Calculations on PH3 (P213) with r²SCAN+D4 yield a formation energy of 0.0 eV atom⁻¹.

Calculations on NaLiCrAs (P4/nmm, No. 129) with r2SCAN yield a formation energy of -0.3 eV atom⁻¹.

Calculations on UIrPN (P4/nmm, No. 129) with r2SCAN yield a formation energy of -1.0 eV atom⁻¹.

Calculations on SnS2O7 (C2, No. 5) with PBE yield a formation energy of -1.2 eV atom⁻¹.

Calculations on Ru2HfSi (I4/mmm) (no spin) with PBE yield a formation energy of -0.7 eV atom⁻¹.

Calculations on Gd6InSn (Fm-3m, No. 225) with r2SCAN yield a formation energy of -0.5 eV atom⁻¹.

Calculations on Hf4GaP (P4/mcc, No. 124) with r2SCAN yield a formation energy of -0.8 eV atom⁻¹.

Calculations on NaNi2Si2 (I4/mmm, No. 139) with r2SCAN yield a formation energy of -0.3 eV atom⁻¹.

With r²SCAN+rVV10, we obtain for ScCrF5 (C2/c, No. 15) a formation energy of -3.6 eV atom⁻¹.

Calculations on Rb2LiScI6 (Fm-3m, No. 225) with r²SCAN+rVV10 yield a formation energy of -1.5 eV atom⁻¹.

With r2SCAN, we obtain for Te4O11F2 (C2, No. 5) a formation energy of -1.1 eV atom⁻¹.

With r2SCAN, we obtain for SrPtXe2F6 (Fm-3m) a formation energy of -2.0 eV atom⁻¹.

With r2SCAN, we obtain for Cs2Li2TiO4 (P-1, No. 2) a formation energy of -2.4 eV atom⁻¹.

Calculations on LaPdTe (P63/mmc, No. 194) with PBE yield a formation energy of -1.1 eV atom⁻¹.

Calculations on TaVH2Se4 (P-6m2, No. 187) with r²SCAN+rVV10 yield a formation energy of -0.7 eV atom⁻¹.

Calculations on MgSO3·5H2O (Cm) with r²SCAN+rVV10 yield a formation energy of -1.3 eV atom⁻¹.

Calculations on Rb2CuTaS4 (Fddd, No. 70) with HSE06 yield a formation energy of -1.2 eV atom⁻¹.

With PBE, we obtain for SrMgPd (Pnma, No. 62) a formation energy of -0.6 eV atom⁻¹.

With r2SCAN, we obtain for MgCo7 (Im-3m, No. 229) a formation energy of 0.1 eV atom⁻¹.

Calculations on K2UCl6 (I4/mmm, No. 139) with r²SCAN+rVV10 yield a formation energy of -2.3 eV atom⁻¹. In the lab, K2UCl6 (phase not stated) shows a formation enthalpy of -461.8 kcal/mol (298 K).

Calculations on CoHf2N2 (I4/mmm, No. 139) with r2SCAN yield a formation energy of -1.6 eV atom⁻¹.

Calculations on LaRhAs (I41md, No. 109) with r²SCAN+rVV10 yield a formation energy of -1.3 eV atom⁻¹.

Calculations on Lu5IrPb2 (Ima2) with r2SCAN yield a formation energy of -0.7 eV atom⁻¹.

With r2SCAN, we obtain for AgGaI4 (I-4) a formation energy of -0.5 eV atom⁻¹.

Calculations on SrCuO2Br (Cmcm) with r²SCAN+rVV10 yield a formation energy of -1.8 eV atom⁻¹.

Calculations on Li2TlSb (Fm-3m, No. 225) with PBE yield a formation energy of -0.4 eV atom⁻¹.

Calculations on Ga2Te3 (Cc, No. 9) with r²SCAN+D4 yield a formation energy of -0.4 eV atom⁻¹. In the lab, Ga2Te3 (α, F-43m) shows a formation enthalpy of -239 kJ/mol.

Calculations on LiCa2Cd (Fm-3m, No. 225) with r2SCAN yield a formation energy of -0.2 eV atom⁻¹.

With r2SCAN, we obtain for hexagonal Mg2Ni (P6222, No. 180) a formation energy of -0.1 eV atom⁻¹. Experiment gives it a formation enthalpy of -12.4 kcal/mol (hexagonal, 298 K).

Calculations on Sr4Cd3Si5 (P-6m2) with r2SCAN yield a formation energy of -0.4 eV atom⁻¹.

With r²SCAN+rVV10, we obtain for NaGd(SO4)2·H2O (P3221) a formation energy of -2.0 eV atom⁻¹.

With r2SCAN, we obtain for MgZn2Se3 (I-4m2, No. 119) a formation energy of -1.0 eV atom⁻¹.